monoclinic Ba7Al3N2 (space group P2/m, #10)
functional: r²SCAN
mean Bader effective charge QB of Ba: 1.13 e
mean Bader effective charge QB of Al: -1.41 e
mean Bader effective charge QB of N: -1.85 e

monoclinic KIn2WF8 (space group C2/m, #12)
functional: r2SCAN+U
mean Bader effective charge QB of K: 0.90 e
mean Bader effective charge QB of In: 1.23 e
mean Bader effective charge QB of W: 2.73 e
mean Bader effective charge QB of F: -0.76 e

orthorhombic C9H8OS (space group P2_12_12_1, #19)
functional: r2SCAN+rVV10
mean Bader effective charge QB of C: -0.08 e
mean Bader effective charge QB of H: 0.09 e

monoclinic La3YMg (space group C2/m, #12)
functional: r²SCAN
mean Bader effective charge QB of Y: 0.28 e

monoclinic Cs2US3 (space group C2/m, #12)
functional: r2SCAN+rVV10
mean Bader effective charge QB of Cs: 0.78 e
mean Bader effective charge QB of U: 2.14 e
mean Bader effective charge QB of S: -1.24 e

monoclinic C9H4Ag2N2O3 (space group C2/c, #15)
functional: r2SCAN+rVV10
mean Bader effective charge QB of H: 0.09 e

orthorhombic Y3Sc (space group Pmm2, #25)
functional: r²SCAN
mean Bader effective charge QB of Sc: -0.37 e

Tl3Pa2PuTe6 (space group C2/m)
functional: r2SCAN+rVV10
mean Bader effective charge QB of Tl: 0.48 e
mean Bader effective charge QB of Pa: 1.74 e
mean Bader effective charge QB of Pu: 1.41 e
mean Bader effective charge QB of Te: -1.06 e